Calculations on a neutral oxygen vacancy (V_O) (site 1 of 4) in SnCdGe2O7 [Imma, No. 74] (relative to the pure elements, supercell of 44 atoms) with SevenNet-l3i5 (machine-learned potential) yield a formation energy of 3.67 eV.
Calculations on a neutral O interstitial in K2NaInBr4 [P2/m] (32-atom cell, from the pure elements) with DFT (LDA) (remark: doubtful: it includes the strain energy of another functional's geometry) yield a formation energy of -0.90 eV.
With DFT-PBEsol, we obtain for a neutral gold vacancy (V_Au) in AuSr2Sb [Fm-3m, No. 225] (relative to the pure elements, supercell of 32 atoms) a formation energy of 1.00 eV.
Calculations on a neutral platinum vacancy (V_Pt) (next to 8 Pt and 4 Sb) in Pt6CrSb [P4/mmm, No. 123] (relative to the pure elements, supercell of 32 atoms) with MS-PBEl (remark: doubtful: it includes the strain energy of another functional's geometry) yield a formation energy of 0.18 eV.
Calculations on a neutral N vacancy in NaTaN2 [I-42d] (32-atom cell, from the pure elements) with DFT-PBEsol yield a formation energy of 3.87 eV.
Calculations on a neutral iridium vacancy (V_Ir) in IrK2O4 [C2/m, No. 12] (relative to the pure elements, supercell of 28 atoms) with DFT-PBEsol yield a formation energy of 7.44 eV.
With PET-MAD-S 1.6 (machine-learned potential), we obtain for a neutral indium vacancy (V_In) (site 3 of 3) in ordered In0.5Al0.5P [Cm, No. 8] (relative to the pure elements, supercell of 36 atoms) a formation energy of 2.99 eV.
Calculations on a neutral H interstitial in In6Ga [C2/m] (28-atom cell, In-rich) with MS-PBEl (remark: doubtful: it includes the strain energy of another functional's geometry) yield a formation energy of 0.91 eV.
With DFT-PBEsol, we obtain for a neutral boron vacancy (V_B) (site 3 of 4) in B4P3As [P3m1, No. 156] (relative to the pure elements, supercell of 32 atoms) a formation energy of 2.03 eV.
With DFT-HSE06, we obtain for a neutral silver vacancy (V_Ag) (site 2 of 3) in In2Ag3AuNi6 [P3m1, No. 156] (relative to the pure elements, supercell of 36 atoms) (remark: doubtful: it includes the strain energy of another functional's geometry) a formation energy of 1.27 eV.
Calculations on a neutral Te-on-Se antisite (next to 1 Mg and 3 Zn) in MgZn3Se3Te [P3m1] (32-atom cell, from the pure elements) with r2SCAN+SOC (remark: doubtful: it includes the strain energy of another functional's geometry) yield a formation energy of 0.59 eV.
With DFT-r2SCAN, we obtain for neutral antisite vanadium on the tungsten sublattice in W2NbVO10 [P4mm, No. 99] (relative to the pure elements, supercell of 28 atoms) (remark: doubtful) a formation energy of -1.63 eV.
Calculations on a neutral Cd vacancy in CdIn2Se4 [I-42m] (28-atom cell, from the pure elements) with AM05 (remark: doubtful: it includes the strain energy of another functional's geometry) yield a formation energy of 2.57 eV.
With DFT-HSE06, we obtain for a neutral aluminum vacancy (V_Al) (site 1 of 3) in Al3In2BAs6 [Cm, No. 8] (relative to the pure elements, supercell of 36 atoms) (remark: doubtful: it includes the strain energy of another functional's geometry) a formation energy of 4.43 eV.
Calculations on a neutral selenium vacancy (V_Se) (next to 1 Cu and 2 Sb) in Cu2BaSb2Se6 [P-1, No. 2] (relative to the pure elements, supercell of 33 atoms) with DFT-HSE06 (remark: doubtful: it includes the strain energy of another functional's geometry) yield a formation energy of 1.22 eV.
Calculations on a neutral vanadium vacancy (Vac_V) in VTiTa3C5 [R3m, No. 160] (relative to the pure elements, supercell of 40 atoms) with MACE-MPA-0 (machine-learned potential) yield a formation energy of 4.41 eV.